r2SCAN gives CuGaMo₂O₈ in C2/c a valence-band hole effective mass at an angle of 5° to a of 2.2 m_e, a valence-band hole effective mass at an angle of 5° to the reciprocal axis c* of 5.0 m_e and a b-axis hole mass mh,b of 11 m_e.
r2SCAN+U gives V₉Sb₇O₃₂ in P1̄ a valence-band hole effective mass at an angle of 2° to a of 4.7 m_e and a mh* (10° from c) of 25 m_e.
r2SCAN gives Li₂HfZrO₂N₂ in P4/mmm a hole effective mass in the ab plane of 0.25 m_e and a mh* (∥ c) of 0.93 m_e.
r2SCAN gives Hf₂Pt₂GaSb in I4̄2d a hole effective mass in the ab plane of 0.73 m_e and a mh* (∥ c) of 0.77 m_e.
r2SCAN+rVV10 predicts that Ba(AsF6)2 in P1 has a valence-band hole effective mass at an angle of 10° to the reciprocal axis c* of 18 m_e.
r2SCAN predicts that Ba₄SrAu₂O₈ in I4/mmm has a hole effective mass in the ab plane of 2.5 m_e and a mh* (∥ c) of 1.6 m_e.
r2SCAN+rVV10 predicts that DyCl₃ in Cmcm has a mh* (∥ c) of 0.52 m_e, a b-axis hole mass mh,b of 3.8 m_e and an a-axis hole effective mass of 4.8 m_e.
r2SCAN+rVV10 gives BiSbS₃ in Pnma a b-axis hole mass mh,b of 1.9 m_e, an a-axis hole effective mass of 2.0 m_e and a mh* (∥ c) of 2.5 m_e.
r2SCAN+U predicts that CuFeV₂O₇ in C2 has a valence-band hole effective mass at an angle of 24° to the reciprocal axis c* of 13 m_e and a b-axis hole mass mh,b of 14 m_e.
r2SCAN+U+rVV10 predicts that TlBaFe₂Br₈ in P1 has a valence-band hole effective mass at an angle of 2° to a of 11 m_e.
r2SCAN gives BaLaCuCmO₅ in Cmmm a mh* (∥ c) of 6.5 m_e.
r2SCAN+rVV10 predicts that H₃O₂ in C2/c has a mh* (3° from c) of 3.5 m_e and a b-axis hole mass mh,b of 24 m_e.
r2SCAN gives LiPuO₂(PO₄) in P1̄ an effective hole mass 2° away from the [11̄1̄] direction of 3.2 m_e.
r2SCAN gives CsBa2Zn2F9 in R3m a hole effective mass in the ab plane of 5.6 m_e.
r2SCAN+rVV10 gives C13H11ClF2N2O3 in P-1 a mh* along [110] of 3.3 m_e.
r2SCAN+rVV10 predicts that C₁₇H₁₀FN₃O₂ in P1̄ has a b-axis hole mass mh,b of 27 m_e.